First-principles data

Formula  Symmetry  Theory  Remark  Result
KSrZrNbO6  F-43m  LAK  doubtful  directional harmonic mean hole mass ⟨1/m_h*⟩⁻¹ 1.459 m0
ScIn3B3  R3m  LDA  doubtful: it includes the strain energy of another functional's geometry  ΔE_f 0.48 eV per atom